{"compound": "Pt4Si", "space_group": "P4/nmm", "system": "(100) surface, 5.9 Å film", "method": "GGA-PBEsol", "E_vac − E_F [eV]": 5.4}